Computed values

Compound	System	Functional	Shortest W-Ni distance [Å]	Shortest W-Al distance [Å]	Bader charge of the W solute [e]	Expansion normal to the boundary, relative to the clean one [Å]
W substituting for Al at the Σ5 (210)[001] symmetric tilt grain boundary in CsCl-type NiAl	2.73 solute atoms per nm²	r²SCAN	2.48	2.82	-0.17	-0.02